Within HSE06 hybrid DFT, Cr replacing Si in alpha-quartz silica (global-minimum configuration found for each charge state) (remark: not checked against measurements) is found to have a (+/0) level relative to the valence band maximum of 1.54 eV, a pressure dependence of the (+1/0) level above E_V, d(E_T − E_V)/dP of 41 meV/GPa and a pressure coefficient of the energy separation from the (+1/0) level up to the CBM of 64 meV/GPa.
Within DD-PBE0 on HSE06 geometries, P replacing O in sapphire (alumina) (charge 0, spin 1/2, about C2 symmetry, nucleus: Al with 5 O at 1.78 to 2.12 Å and 1 P at 2.12 Å, 2.12 Å from the atom with the most spin, mean of 2 alike) is found to have a ²⁷Al nuclear quadrupole coupling constant (NQCC) of -18.1 MHz and a local spin population from Voronoi analysis of 0.004 electrons.
Within transition-state theory on r2SCAN+rVV10, (ethylcyclopentadienyl)(pyrrolyl)ruthenium adsorbed on AlN(0001) with every outermost Al atom capped, 75% by NH2 and 25% by NH3 (in-plane cell area 1.00 nm²) (remark: not checked against measurements; the polar slab has an unscreened field) is found to have an Arrhenius E_a for molecular desorption at 250 °C of 0.69 eV, a log10 of the prefactor of molecular desorption in s⁻¹ at 250 °C of 17.8, a base-10 logarithm of the rate constant for desorption of the intact molecule in s⁻¹ at 150 °C of 9.5, a base-10 logarithm of the rate constant for desorption of the intact molecule in s⁻¹ at 250 °C of 11.1, a base-10 logarithm of the rate constant for desorption of the intact molecule in s⁻¹ at 350 °C of 12.2 and a base-10 logarithm of the rate constant for desorption of the intact molecule in s⁻¹ at 450 °C of 12.9.
Within ωB97M-V//ωB97X-D3(BJ), the unimolecular decomposition BH(CO)⁻ → H⁻ + B(CO) in vacuum (remark: not checked against measurements) is found to have a dissociation energy at 0 K of 4.82 eV.
formation of cyclo[CCCH(O)CHCH]* and H* from cyclo[CCHCH(O)CHCH]* on the Ru(10-11) facet was studied in harmonic transition-state theory on optB88-vdW//rev-vdW-DF2 (remark: the same calculation in rev-vdW-DF2 missed its lab check on barriers), where its log10 of the forward rate coefficient in s⁻¹ at 200 °C equals 4.0, its log10 of the forward rate coefficient in s⁻¹ at 300 °C equals 5.7, its log10 of the forward rate coefficient in s⁻¹ at 400 °C equals 6.8 and its log10(k_rev/s⁻¹) at 300 °C, per site at unit coverages equals 7.6.
a free-standing (110) film of 10 cation layers cut from rock salt (Fm-3m) ZnO (bare) was studied in r2SCAN+rVV10 (remark: the same calculation in HSE06 missed its lab check; the k-mesh can miss a band edge), where its ionisation energy I from bulk E_v (mean of top and bottom faces) equals 5.61 eV.
AlClF(ads) → AlF(ads) + Cl(ads) on Al-terminated Al3Ta(110) was studied in r2SCAN+rVV10//rev-vdW-DF2 (remark: this method puts whole depositions too far uphill), where its ΔE_rxn (species adsorbed separately) equals 0.79 eV.
Cu at the coincidence interface of Rh(111) with Ta-terminated WC-type TaN(0001) (one solute atom per 1.00 nm², matched at 16:13 surface cells, rotated by 13.9°, TaN strained by 1.5% and 1.5%) was studied in DFT (PBEsol) (remark: the same calculation in r2SCAN missed its lab check; an idealized interface, with no sites tried inside the TaN; the conductor would break within itself first), where its Rice-Wang change in work of separation per solute atom, solute on the Rh fracture surface (negative if embrittling) equals -0.24 eV.
Within PBEsol ΔSCF on r2SCAN+rVV10 geometries, an O atom (bonded to H and C, and to Rh of the surface) of intact adsorbed iPrOH on bare Rh(111) (coverage 1.01 per nm²) (remark: not checked against measurements) is found to have a core-level O 1s binding-energy shift (relative to O bonded to H and C in gaseous iPrOH, after adding the adsorbate-free surface's work function) of -0.69 eV.
a freestanding (100)-oriented antipolar Pbca ZrO2 thin film with a thickness of 6 cation layers (both surfaces with 2 × (2 F in place of one O) per 27 Å² cell each, indexed to a 10.1 Å × 5.3 Å × 5.1 Å cell) was studied in LDA on r2SCAN+rVV10 geometries (remark: not checked against measurements), where its surface energy γ (mean of both faces, relative to the crystal and free HF and H2O at 0 K) equals -1.07 J m-2, its relative energy (references: monoclinic P21/c bulk, free HF and free H2O, 0 K) equals -272.7 meV per cation, its parent-crystal ΔE vs. bulk monoclinic (P21/c) equals 26.4 meV per cation, its ΔE per O → 2 F exchange vs. the bare slab (HF in, H2O out, negative if favorable) equals -2.525 eV and its magnitude of the vacuum-level offset between the two faces equals 0.00 eV.
a single gas-phase pair of neutral Mg and Ga atoms (lowest electronic state found, classical scattering, repulsive part of the potential, vs. center-of-mass energy) was studied in scalar-relativistic r2SCAN (remark: not checked against measurements), where its momentum transfer cross-section σ_mt at a collision energy of 100 eV equals 2.93 Å², its momentum transfer cross-section σ_mt at a collision energy of 300 eV equals 1.74 Å², its momentum transfer cross-section σ_mt at a collision energy of 1000 eV equals 0.842 Å² and its momentum transfer cross-section σ_mt at a collision energy of 3000 eV equals 0.386 Å².
thermal ALD of CuAl2 on Al-terminated θ-CuAl2(001) from Cu(dmap)2, then AlCl3, then H2 (doses: 10 Pa for 2 s then 100 Pa for 10 s then 100 Pa for 10 s, with 5 s purges, dmap: 1-dimethylamino-2-propoxide) was studied in a mean-field microkinetic model on rev-vdW-DF2 (worse than guessing on published processes) (remark: this model missed its lab check; the precursor already loosens a ligand as it lands; the model has no sink for the precursor's carbon, so any that stays limits growth; saturation is unsure, as dense layers rebuild the surface; no growth of CuAl2, with solid C favoured; that may be false, as this functional puts deposition too far uphill), where its net Al atom uptake per ALD cycle at 100 °C equals 0.00 atoms/nm² and its net Cu atom uptake per ALD cycle at 100 °C equals 0.11 atoms/nm².
tetragonal Al3V (vanadium trialuminide) in I4/mmm (V-rich by 0.2 at.%, D0_22 phase) was studied in PBEsol + dilute-defect thermodynamics (remark: the same calculation in r2SCAN missed its lab check on diffusion in compounds), where its in-plane (⟂ c) effective diffusion activation energy at 300 °C, Al vacancy mechanism, including formation and migration terms equals 2.17 eV, its Q_eff for basal-plane diffusion via V vacancies at 300 °C, E_f + E_m equals 5.92 eV, its Arrhenius activation energy of D_⊥c for the V antisite-vacancy pair at 300 °C, including defect formation and migration equals 2.30 eV and its basal-plane apparent activation energy for diffusion by the Al interstitial mechanism at 300 °C, formation plus migration equals 6.08 eV.
Within PBE0-D3(BJ)/SMD//B3LYP-D4, the H3PO4-aided Si-O hydrolysis step in aqueous etching of Ti silicate (cluster model Si(OH)3-OTi(OH)3) (3 extra explicit H2O, [etchant] = 1 M, associative pathway) (remark: this method missed its lab check; the metal has fewer neighbors than in many solids, so may react far more easily than its film; the metal may hold too few waters; forms with a further bridge, which can be much lower, were left out) is found to have a free energy of activation ΔG_act (25 °C, max. rise from reactants or any prior minimum) of 79.1 kJ mol⁻¹ and a log10(k_Eyring/s⁻¹) per bond at 25 °C with 1 mol/L etchant of -1.1.
Within r2SCAN meta-GGA, Mn replacing La in hexagonal lanthanum oxide (total magnetic moment 2 μB for q = +4 and 1 μB for q = +3) (remark: the spin is unsure; may be a broken-symmetry spin state; one charge would lose its carrier to a band; such values missed their lab check) is found to have an effective mode energy in charge state +4, one-dimensional +4/+3 configuration coordinate of 13 meV, a Franck–Condon relaxation energy in charge state +3 after a vertical transition from charge state +4 of 0.65 eV, a Huang–Rhys S of the final charge state +3 after a vertical transition at the geometry of charge state +4 of 25, an effective mode energy in charge state +3, one-dimensional +4/+3 configuration coordinate of 17 meV and a 0 K emission peak width (FWHM) for capture of a CBM electron by the +4 charge state of 0.38 eV.
Within r2SCAN meta-GGA, interstitial H paired with B replacing Si in β-silicon nitride (charge 0, atom: N with 1 H at 1.01 Å and 2 Si at 1.71 Å, 1.0 Å from the defect) is found to have a N Bader charge q (ground state) of -2.00 e and a Δq_Bader(N) relative to the pristine bulk of 0.31 e.
the gas-phase reaction Nb((CH3)3CN)(N(CH3)2)3 → Nb((CH3)3CN)(CH3NCH2)(N(CH3)2) + HN(CH3)2 was studied in transition-state theory on ωB97M-V//PBE0-D3(BJ) with Lindemann falloff (remark: this method missed its lab check on main-group rates; the saddle lies below the separated products), where its log10 of the upper-bound first-order rate constant (s⁻¹) at 300 °C under 100 Pa of N2 equals -1.9.
cation-codoped polar orthorhombic HfO2 containing Sc (3.12% of cation sites) and Nb (3.12% of cation sites) (fully relaxed, one Hf30ScNbO64 SQS, uniform shift-across (SA) switching path through Pbcm, O passing through the cation planes) was studied in DFT (PBEsol) (remark: not checked against measurements), where its polarization switching barrier equals 166.4 meV per formula unit, its ΔE between final and initial polarization states, E_final − E_initial, with dopants kept on their original sites equals 0.0 meV per formula unit and its spontaneous polarization P_s (half the switched charge along c) equals 67.8 μC/cm2.
Within r2SCAN+rVV10//rev-vdW-DF2, the reaction CHCHC* → CHC* + CH* on Co/Si-terminated CoSi(100) (remark: not checked against measurements; the slab's lower magnetic state isn't used) is found to have a ΔE_rxn (species adsorbed separately) of 0.73 eV.
GaCl3 adsorbed on a full inhibitor layer of butanethiol (bound by BuSH → C4H9S* + ½ H2; 5.9 per nm²) on clean Mo(110) (in-plane cell area 1.54 nm², pressure of the gas 10 Pa) was studied in transition-state theory on r2SCAN+rVV10 (remark: not checked against measurements; with estimated vibrations), where its lg θ_eq for molecular adsorption at 250 °C, with no reactions considered equals -8.8.
Within ωB97M-V//ωB97X-D3(BJ), gaseous MoCl3(NEt2) (name: trichloro(diethylamido)molybdenum) is found to have a 2S+1 (ground state) of 3.
ReSi in P213 (r2SCAN structure) was studied in PBEsol + Boltzmann transport with a constant mean free path (remark: the same calculation in r2SCAN missed its lab check; the mean Hall coefficient's sign depends on the scattering that is assumed), where its weak-field ordinary Hall coefficient at 295 K equals 0.250 ×10⁻¹⁰ m³/C.
Within scalar-relativistic MP2, a single gas-phase pair of neutral Ne and Al atoms (lowest state found, referenced to the free atoms) (remark: not checked against measurements) is found to have a potential energy of interaction with the atoms 0.9 Å apart of 51.99 eV, a potential energy of interaction with the atoms 1 Å apart of 31.01 eV, a potential energy of interaction with the atoms 1.1 Å apart of 18.87 eV, a potential energy of interaction with the atoms 1.2 Å apart of 11.78 eV, a potential energy of interaction with the atoms 1.3 Å apart of 7.601 eV and a potential energy of interaction with the atoms 1.4 Å apart of 5.085 eV.
the gas-phase dissociative electron attachment e⁻ + WF5(NEt2) → WF4(NEt2) + F⁻ was studied in r2SCAN-D4//ωB97X-D3(BJ) (remark: not checked against measurements), where its thermodynamic threshold (T = 0 K) equals 1.55 eV.